DFT results

We ran DFT (r2SCAN) on neutral Ir_Zr in Zr2Ir3PtSi4 (P-4m2, No. 115) (supercell size: 40 atoms, reference: pure elements) and found that its formation energy is 3.93 eV.